When GeSi2O6 (C2) (+1.5% uniaxial strain along [001], other dimensions held) is calculated with HSE06@PBE, the theoretical band gap is 6.45 eV.
We ran HSE06@PBE on SnSi4 (Cm) (+0.5% biaxial strain in the (010) plane) (remark: doubtful: the k-points may have missed a band edge, or a crossing of bands) and found that its theoretical band gap is 0.79 eV.
When Bi2CdS4 (I-42d) is calculated with HSE, the theoretical band gap is 1.53 eV.
Experiment gives Ga2O3 (R-3c) a band gap of 5.1 eV (α, corundum). We ran HSE on α-Ga2O3 (R-3c) and found that its theoretical band gap is 4.10 eV.